First-principles data

According to r2SCAN+rVV10, Rb2NaTaSe4 (space group Fddd) has a Na NQCC (absolute value) of 3.02 MHz, a highest NQR transition frequency for Na of 1.52 MHz, an EFG tensor eigenvalue Vzz for Ta of 1.06 ×10²¹ V/m², an asymmetry parameter of the electric field gradient at Ta of 0.76, a Ta NQCC (absolute value) of 81.1 MHz and a highest NQR transition frequency for Ta of 16.3 MHz. At the r2SCAN level, CrMn6N2Sn (space group P4/mmm) shows a μ_0M_s of 0.40 T and a spin polarization ratio at the Fermi level of -7 %. According to r2SCAN, Fe2Sn3 (space group P-4c2) has a worst-axis resistivity scaling figure of merit ρ0 × λ of 391 ×10⁻¹⁶ Ω m² and a degree of transport spin polarisation of 4 %. According to r2SCAN+rVV10 shifted to the HSE06 gap, C10H13NaO9 (space group P-1) has a refractive index extrapolated to infinite wavelength of 1.60, an electronic contribution to the dielectric constant of 2.55, a RI at 589 nm of 1.61, a long-wavelength refractive-index anisotropy of 0.198, a birefringence (λ = 589 nm) of 0.209 and a reciprocal dispersive power of 58. At the r2SCAN+U level, MnNpO4 (space group Cmmm) shows a DOS at the Fermi level of 0.16 per eV per atom. At the r2SCAN level, GdGeNiSi (space group Cmcm) shows a nearest-neighbour Ni–Si distance of 2.30 Å, a nearest-neighbour Ni–Ge distance of 2.32 Å and a nearest-neighbour Gd–Ge distance of 3.07 Å. At the r2SCAN level, Al4TiY (space group F-43m) shows an average net Bader charge per Y atom of 1.39 e, an average net Bader charge per Ti atom of 0.87 e and an average net Bader charge per Al atom of -0.57 e. According to r2SCAN, MgNa2Sn (space group P63/mmc) has a bandgap pressure coefficient αP of -29.8 meV/GPa, a theoretical band gap volume deformation potential of 0.74 eV, a theoretical direct band gap deformation potential ∂Eg,dir/∂ln V of -3.07 eV and a K of 24.7 GPa. According to r2SCAN, FeNi (space group P-6m2) has a wavelength at the reflectance minimum of 540 nm and a reflectance at the dip of 55 %. According to r2SCAN, AlNi4Zn3 (space group P4/mmm) has a reflectance (λ = 450 nm) of 39 %, a reflectance (λ = 550 nm) of 55 %, a reflectance (λ = 633 nm) of 62 % and a reflectance (λ = 650 nm) of 62 %. According to r2SCAN, CaAsO3 (space group P1) has an average net Bader charge per Ca atom of 1.65 e, an average net Bader charge per As atom of 2.23 e and an average net Bader charge per O atom of -1.29 e. According to r2SCAN, CuLi2S4U (space group P2/m) has an unsigned on-site spin magnetic moment (Cu, w/ SOC) of 0.15 Bohr magnetons, an unsigned on-site spin magnetic moment (U, w/ SOC) of 1.24 Bohr magnetons and a total spin moment (SOC included) of 0.92 μB per formula unit. According to r2SCAN, Ga5MnNi6 (space group Cmmm) has an incompressibility of 171 GPa. According to r2SCAN+U, LaNpO6Sr2 (space group P21/c) has a ΔEf of -3.41 eV atom⁻¹. According to r2SCAN, GaHfIrNi (space group F-43m) has an unsigned on-site spin magnetic moment (Ni, w/ SOC) of 0.63 Bohr magnetons. According to r2SCAN, La2Pd5Ge (space group I4mm) has a colour parameter L* of 76, a color coordinate a* of -2, a b* (CIELAB color) of 7 and a C*ab of 7. According to r2SCAN, AlGeW (space group I4mm) has an average QTAIM atomic volume of W of 21.4 Å3, an average QTAIM atomic volume of Al of 6.8 Å3 and an average QTAIM atomic volume of Ge of 16.8 Å3. According to r2SCAN+U, NiO16P4Sn3 (space group Pm) has an energy separation to the next valence band of the same spin of 0.39 eV. According to HSE06, MnNa3O8Rh3 (space group R-3m) has a theoretical Eg^dir of 2.47 eV. According to r2SCAN, CaMg4Pd5 (space group P4/mmm) has a colour parameter L* of 85, a color coordinate a* of 0.00, a b* (CIELAB color) of 8 and a C*ab of 8. At the r2SCAN level, Ta2Fe5SiB2 (space group P4/mbm) shows a bandgap calculated with spin–orbit coupling (SOC) of 0.00 eV. According to r2SCAN, C3Hf4P (space group R-3m) has an elastic shear modulus of 162 GPa, a tensile modulus of 388 GPa, a Poisson coefficient of 0.20, a calculated density of 11.8 g/cm³, a K of 214 GPa and a universal anisotropy factor AU of 0.06. At the r2SCAN level, S4Y5Zn (space group I4/m) shows a cell volume per atom of 21.9 Å3/atom. At the r2SCAN level, BaCaIrLa2 (space group P4/mmm) shows a per-atom electron population of the occupied Ir(5d) states of 8.1 and a DOS-weighted average of E − EF over occupied Ir 5d states of -2.69 eV.